Computed values

According to HISS, the (11-20) surface of YScAu2Ga2 in P-3m1 (6.6 Å film) (remark: doubtful: it includes the strain energy of another functional's geometry) has a surface energy of 1.65 J m⁻². At the r2SCAN level, the (010) surface of NbWMo4 in Cmm2 (8.9 Å film) shows a surface energy of 2.99 J m⁻². At the r2SCAN+rVV10 level, the tetragonal Mg2AgAlS4(100) surface in No. 121 (8.5 Å film) shows a surface energy of 1.08 J m⁻². According to LDA, the hexagonal Ca6PdBi2(10-10) surface in No. 189 (21.7 Å film) (remark: doubtful: it includes the strain energy of another functional's geometry) has a surface energy of 0.60 J m⁻².